DFT results

Task: estimate the transition-state theory on optB88-vdW//r2SCAN+rVV10 result for the reaction C7H5O2* + H* → PhCOOH at a full inhibitor layer of benzoic acid (bound by PhCOOH + OH* → C7H5O2* + H2O; 5.0 per nm²) on a-HfO₂ (6.7 OH/nm²) (1.19 nm² supercell) (remark: r2SCAN+rVV10 missed its lab check on layers' densities and losses; one patch of a glass that a learned potential made).
Answer: Arrhenius activation energy of the forward reaction (250 °C) 0.72 eV, log10 of the rate constant of the forward reaction in s⁻¹ (250 °C) 6.7, log10 of the reverse rate constant in s⁻¹ (250 °C) 11.7, Arrhenius activation energy of desorption of the gaseous product (250 °C) 1.14 eV and log10 of the rate constant of desorption of the gaseous product in s⁻¹ (250 °C) 8.1

Task: estimate the r2SCAN+rVV10 result for (1-ethyl-1,4-cyclohexadiene)(ethylbenzene)ruthenium adsorbed on amorphous SiO₂ with 4.1 Si-CH₃ groups/nm² (1.45 nm² supercell) (remark: not checked against measurements; one patch of a glass that a learned potential made; the slab may have a lower form).
Answer: molecular adsorption energy (negative if bound) -0.73 eV

Task: estimate the transition-state theory on optB88-vdW//r2SCAN+rVV10 result for tricarbonyl(trimethylenemethane)ruthenium adsorbed on a full inhibitor layer of 1,3-diisopropylimidazol-2-ylidene (bound by IiPr → IiPr*; 1.3 per nm²), less one molecule per cell, on Cu (111), bare (1.48 nm² supercell) (remark: not checked against measurements; with estimated vibrations).
Answer: Arrhenius activation energy of molecular desorption (250 °C) 0.56 eV, log10 of the rate constant of molecular desorption in s⁻¹ (150 °C) 11.4 and log10 of the rate constant of molecular desorption in s⁻¹ (250 °C) 12.7

Q: What does rev-vdW-DF2//r2SCAN+rVV10 give for the reaction RuCpEt(CO)2 → Ru(C5H5)Et(CO)* + CO* (RuCpEt(CO)2 = dicarbonyl(cyclopentadienyl)(ethyl)ruthenium) at a full inhibitor layer of bis(dimethylamino)dimethylsilane (bound by SiMe2(NMe2)2 → SiC4H12N* + C2H6N*; 1.1 per nm²), less one molecule per cell, on bare TiN(100) (1.78 nm² cell) (remark: not checked against measurements; other bonds change too)?
A: The reaction energy (from the separated reactants to the adsorbed products) is -0.79 eV.

Task: estimate the transition-state theory on r2SCAN+rVV10 result for the reaction C4H4N* + H2 → pyrrole + H* at a full inhibitor layer of pyrrole (bound by pyrrole → C4H4N* + ½ H2; 4.7 per nm²) on W (110), bare (A = 1.48 nm², P = 10 Pa) (remark: this method missed its lab check on layers' densities and losses).
Answer: Arrhenius activation energy of desorption of the gaseous product (250 °C) 1.52 eV, log10 of the prefactor of desorption of the gaseous product in s⁻¹ (250 °C) 19.0 and log10 of the rate constant of desorption of the gaseous product in s⁻¹ (250 °C) 4.3

Task: estimate the transition-state theory on r2SCAN+rVV10 result for the reaction O-H* + GaCl3 → O-GaCl2* + HCl on a-Al₂O₃ (7.2 OH/nm²) (A = 1.11 nm², P = 10 Pa) (remark: this method missed its lab check on sticking probabilities; includes a surface proton's move; one patch of a glass that a learned potential made; other bonds change too; the saddle covers only part of the step; the slab has a lower form).
Answer: log10 of the net rate per site in s⁻¹, ignoring competing reactions (150 °C) -2.5, log10 of the net rate per site in s⁻¹, ignoring competing reactions (250 °C) 0.3, log10 of the net rate per site in s⁻¹, ignoring competing reactions (350 °C) 2.2 and log10 of the net rate per site in s⁻¹, ignoring competing reactions (450 °C) 3.5

Q: What does optB88-vdW//r2SCAN+rVV10 give for tetrakis(dimethylamido)hafnium adsorbed on a full inhibitor layer of aniline (bound by aniline → C6H6N* + ½ H2; 3.0 per nm²) on Rh (111), bare (0.99 nm² supercell) (remark: not checked against measurements; its electronic state is in doubt; r2SCAN+rVV10's magnetism here may be an artefact)?
A: The molecular adsorption energy (negative if bound) is -1.33 eV.

Task: estimate the transition-state theory on HSE06-D3(BJ)//r2SCAN+rVV10 result for the reaction Ru(cymene)(chd·H)* + H2 → RuH(cymene)* + chd·H2 on hydroxylated monoclinic ZrO2(-111), with 4.5 bridging OH per nm², carrying the product of O-H* + Ru(cymene)(chd) → O-Ru(cymene)(chd·H)* (A = 1.33 nm², P = 10 Pa) (remark: not checked against measurements; a lower path may exist).
Answer: Arrhenius activation energy of the reaction from the adsorbed state (250 °C) 0.81 eV, log10 of the rate constant of the reaction from the adsorbed state in s⁻¹ (250 °C) 4.8, log10 of the reverse rate constant in s⁻¹ (250 °C) 10.2 and log10 of the reaction probability per collision (250 °C) -10.7

Q: What does r2SCAN+rVV10 give for the reaction RuO4 → RuO3* + O* at a full inhibitor layer of benzenethiol (bound by PhSH → C6H5S* + ½ H2; 1.9 per nm²), less one molecule per cell, on Ru (0001), bare (1.57 nm² supercell) (remark: not checked against measurements)?
A: The reaction energy (from the separated reactants to the adsorbed products) is -5.54 eV.